Calculated properties

We ran DFT (PBE) on Cd substituting for Ag in AgNO3 (space group R3c) (25% Cd) and found that its theoretical widest gap near the Fermi level is 0.757 eV and its theoretical gap between filled and empty levels is 0.000 eV.

We ran r2SCAN+D3(BJ) on a neutral Sn monovacancy in t-barium tin tetrafluoride (24-atom cell) and found that its theoretical widest gap near the Fermi level is 4.045 eV and its theoretical gap between filled and empty levels is 4.045 eV.

When Al-site Zn in ordered Sc0.5Al0.5N (space group R-3m) (1 in 8) is calculated with DFT (PBE), the theoretical widest gap near the Fermi level is 0.668 eV and the theoretical gap between filled and empty levels is 0.000 eV.

We ran rVV10 on Ge-site Sb (site 3 of 5) in ordered Ge0.3125Si0.6875 (space group Pm) (1 in 10) and found that its theoretical widest gap near the Fermi level is 0.497 eV and its theoretical gap between filled and empty levels is 0.000 eV.

When As substituting for S in a sheet of GaSBr (12.5% As) is calculated with HSE06 hybrid DFT, the theoretical widest gap near the Fermi level is 1.058 eV and the theoretical gap between filled and empty levels is 0.000 eV.

When Mg4Cd8Zn8TeS19 (space group R3m) is calculated with DFT (PBE), the theoretical widest gap near the Fermi level is 1.407 eV and the theoretical gap between filled and empty levels is 1.407 eV.

When Al-site Pb in In2AlGaO6 (space group R3) (1 in 4) is calculated with r2SCAN+D3(BJ) (remark: doubtful), the theoretical widest gap near the Fermi level is 1.401 eV.

We ran SCAN on a neutral Mg interstitial in MgSe2O5 (space group Pbcn) (32-atom cell) and found that its theoretical widest gap near the Fermi level is 2.956 eV and its theoretical gap between filled and empty levels is 2.956 eV.